A substitutional Ta impurity at the Sc site (10-fold site) in Sc₃FeSi₃ (C2/m) (1 in every 18 substituted) was studied in DFT-PBEsol, where its substitution energy equals 0.68 eV.
La₃CSb (P6₃/mmc) was studied in DFT (r2SCAN), where its lattice constant a equals 7.095 Å, its lattice constant c equals 6.254 Å, its density equals 6.706 g/cm³, its mean distance to the nearest neighbour equals 2.753 Å and its shortest distance between two atoms equals 2.554 Å.
A 2D form of SbSe₂ was studied in r2SCAN+rVV10, where its work function equals 5.48 eV.
Within HSEsol, Cr₅B₂Ge (I4/mcm) is found to have a density of states within about 0.4 eV of the Fermi level of 0.634 states/eV per atom.
Within DFT (r2SCAN), CoPdZrSi₂ (F222) is found to have a density of 7.160 g/cm³, a mean distance to the nearest neighbour of 2.440 Å, a mean distance from Co to its 4 nearest neighbours of 2.338 Å and a mean distance from Pd to its 4 nearest neighbours of 2.338 Å.
Within SG4, Hf substituting for Zr in Zr2SnSiTe2 (P-4m2) (1 in 8) is found to have a computed gap between filled and empty levels of 0.000 eV.
The (100) surface of TiVO3 (P21/m) (9.1 Å film) was studied in DFT-PBEsol (remark: doubtful), where its surface energy equals 1.59 J/m².
A neutral vacant Zr site (site 4 of 4) in HfZr₄Se₇Te₃ (P3m1) (supercell size: 45 atoms) was studied in r2SCAN+D3(BJ)+SOC, where its density of states within about 0.4 eV of the Fermi level equals 0.322 states/eV per atom.
Within DFT (r2SCAN), the (010) surface of NaCNS (Pnma) (10.0 Å film) is found to have a surface energy of 0.19 J/m².
Within hybrid DFT (HSE06), a RuFe₂Al₃(110) slab (P4/mmm) (t_film = 6.2 Å) (remark: doubtful: it includes the strain energy of another functional's geometry) is found to have a surface energy of 1.64 J/m².
Within PET-OMAD-S (machine-learned potential), a substitutional vanadium impurity at the Ti site (12-fold site) in Ti₆MnP₂ (P31m) (1 in every 18 substituted) is found to have a substitution energy of 0.08 eV.
Within BEEF-vdW, IrCuZn6 (Pmm2) is found to have a density of states within about 0.4 eV of the Fermi level of 0.295 states/eV per atom.
Within sX-LDA, a vacancy-ordered double perovskite Rb₂ZrCl₆(111) slab (Fm3̄m) (t_film = 17.5 Å) is found to have an electron affinity of 3.23 eV.
A (110) film of ZrTaRu (about 11 Å thick, with Co for the outermost Ru) was studied in HSE12s, where its computed band gap equals 0.00 eV.
Zn substituting for Pd in NbRh2Pd (P4/mmm) (1 in 8) was studied in DFT (LDA), where its density of states within about 0.4 eV of the Fermi level equals 0.596 states/eV per atom.
Sr₂Ag₂Ge (C2/c) was studied in PET-OMat-S (machine-learned potential), where its lowest optical phonon at the zone centre (negative if imaginary) equals 57.91 cm⁻¹.
Within PBEsol+SOC, NiAu (P4/nmm) (remark: doubtful: the k-mesh, or the interpolation on it, may be too coarse) is found to have a largest spin moment on one atom of 0.441 μB.
a LiTiFePt(110) slab (F4̄3m) (t_film = 4.2 Å) was studied in DFT (LDA) (remark: doubtful), where its work function equals 3.87 eV.
A substitutional Se impurity at the Cl site in Rb₂AgBr₃Cl (Amm2) (25% Se doping) was studied in DFT (r2SCAN), where its lattice constant a equals 4.494 Å, its lattice constant b equals 10.55 Å, its lattice constant c equals 10.94 Å, its mean distance from the doped site to its nearest neighbour equals 2.475 Å and its change in volume per atom equals 1.059 %.
Fe substituting for Si in Ba2MgSi2O7 (C2/c) (1 in 8) was studied in DFT-PBEsol, where its net spin moment of the cell equals 4 μB and its largest spin moment on one atom equals 2.744 μB.
Within DFT (r2SCAN), SrAuP (Cmc2₁) is found to have a volume of 25.0 Å³ per atom.
Within DFT-PBEsol, a substitutional N impurity at the S site in Y₆CuSe₃S₂ (C2/m) (1 in every 8 substituted) is found to have a substitution energy of 1.42 eV.
KAg₃Te₂ (C2/m) was studied in DFT-PBEsol, where its formation energy equals -0.35 eV per atom.
Within hybrid DFT (HSE06), a Si(100) slab (C2/m) (12.0 Å film with H-terminated surfaces) is found to have a distance between the film's outermost nuclei other than H of 10.51 Å and a shortest distance between two atoms other than H of 2.334 Å.
Within r2SCAN+rVV10, a substitutional As impurity at the Te site (next to 2 Mo and 1 V) in V₂WMoTe₈ (Pmm2) (1 in every 16 substituted) is found to have a density of states within about 0.4 eV of the Fermi level of 0.471 states/eV per atom, a net spin moment of the cell of 3.545 μB and a largest spin moment on one atom of 1.312 μB.
Within hybrid DFT (HSE06), the (001) surface of Li2O (Pnma) (8.7 Å film) is found to have an electron affinity of 0.85 eV.
Within hybrid DFT (HSE06), a substitutional Bi impurity at the Hf site in CaLa₂HfO₆ (R3) (1 in every 4 substituted) (remark: doubtful: two programs disagree under PBEsol) is found to have a substitution energy of 8.91 eV.
Within PBEsol+DMFT, a pyrite-type FeTe₂(001) slab (t_film = 12.4 Å) is found to have a largest lasting moment of a d shell in the paramagnet of 1.462 μB and a largest instantaneous moment of a d shell of 2.055 μB.
Within PET-OMat-S (machine-learned potential), a CoPt₃Ni₂(010) slab (Cmmm) (t_film = 17.0 Å) is found to have a surface energy of 2.18 J/m².
Within DFT-PBEsol, a neutral Au interstitial in Sr2AuZn3 (Fmmm) (36-atom cell) is found to have a density of states within about 0.4 eV of the Fermi level of 0.609 states/eV per atom.
A neutral Mo vacancy in MoSi3C4 (Pmm2) (32-atom cell, from the pure elements) was studied in r2SCAN+SOC, where its formation energy equals 2.29 eV.
Within hybrid DFT (HSE06), a neutral vacant Ir site (next to 12 Ir) in Ir₇In (Fm3̄m) (supercell size: 32 atoms) is found to have a density of states within about 0.4 eV of the Fermi level of 0.497 states/eV per atom.